With PBEsol on HSE06 geometries, we obtain for Mn on Ga's site next to Sc on Ga's site in wurtzite GaN (P63mc) (charge +2, spin 1, about Cs symmetry, nucleus: Mn with 4 N at 1.78 to 1.81 Å, part of the defect and with the most spin) (remark: not checked against measurements) a CQ(⁵⁵Mn) of 7.33 MHz.

Calculations on Ga on Si's site next to interstitial Mn in diamond cubic Si (Fd-3m) (charge +1, spin 5/2, about C3v symmetry, nucleus: Mn with 1 Ga at 2.47 Å and 9 Si at 2.52 to 2.82 Å, part of the defect and with the most spin) with r²SCAN on HSE06 geometries (remark: not checked against measurements) yield a CQ(⁵⁵Mn) of -12.9 MHz.